formula  space group  system  functional  volume [Å³/atom]
HgZn2Pb  #216  -  PBE  23.2
ZrSi5C2Ge4  #6  -  optB88-vdW  17.6
L10 CoNi  P4/mmm  -  PET-OMat-S (machine-learned potential)  10.8
As3N5  Imm2  +2.4% biaxial strain in the (100) plane  r²SCAN+rVV10  11.7